Computed values

gaseous Sn(acac)2, name: bis(acetylacetonato)tin by G0W0@ωB97X-D3(BJ)//ωB97X-D3(BJ) (remark: not checked against measurements) -> IE of occupied level 20, numbered from the top with degenerate levels merged 18.6 eV, IE of occupied level 21, numbered from the top with degenerate levels merged 19.2 eV, IE of occupied level 22, numbered from the top with degenerate levels merged 22.6 eV, IE of occupied level 23, numbered from the top with degenerate levels merged 23.9 eV, IE of occupied level 24, numbered from the top with degenerate levels merged 24.6 eV, IE of occupied level 25, numbered from the top with degenerate levels merged 31.2 eV